Computed values

PBEsol gives the (100) orthorhombic ordered Ga0.8Al0.2As surface [Imm2, no. 44] (4.0 Å thick) a surface energy per unit area of 0.59 J/m^2. PBEsol gives the (100) tetragonal CuPd2Fe surface [I4/mmm, no. 139] (7.8 Å thick) a surface energy per unit area of 2.06 J/m^2. r2SCAN+rVV10 predicts that orthorhombic LiO [Pnma, no. 62] has a formation energy of -1.55 eV atom⁻¹. Experiment gives Li2O2 (hexagonal, P63/mmc) a formation enthalpy of -632.62 kJ/mol (298 K). r2SCAN+SOC gives a substitutional Se impurity at the P site (Se_P) (5-fold site) in tetragonal Pt2Ir2La2P3 [I-4m2, no. 119] (sublattice concentration 1/12) (remark: doubtful: it includes the strain energy of another functional's geometry) a substitution energy E_sub of 1.37 eV. r2SCAN-L gives Mo3S4 [R-3] a calculated widest band gap in the vicinity of the Fermi level of 0.484 eV and a calculated E_gap (HOMO-LUMO) of 0.000 eV. Experimentally, it has a band gap of 0 eV (Mo6PbS8 type, a metal, no gap). HLE17 gives monoclinic ordered Cu2Zn0.5Cd0.5GeSSe3 [Cm, no. 8] a direction-averaged hole mass m_h (harmonic mean) of 0.341 m0. r2SCAN predicts that a neutral Pt-on-Ti antisite (13-fold site) in Ti6PtGe2 [P-62m] (27-atom cell) has a mean density of states in a window of roughly ±0.4 eV centred on E_F of 0.904 states/eV per atom. WC predicts that neutral antisite Co on the Mn sublattice (Co_Mn) in tetragonal CoMnSi2 [P4/mmm, no. 123] (pure-element reservoirs, 32-atom supercell) (remark: doubtful: it includes the strain energy of another functional's geometry) has a defect formation enthalpy ΔH_f of 0.25 eV.